Calculated properties

Compound	Symmetry	Method	Mean electronic relative permittivity	Long-wavelength refractive index (mean over directions)	Birefringence (extraordinary less ordinary index)
CsAgC₂	P4/mmm	HLE16	2.394	1.547	0.268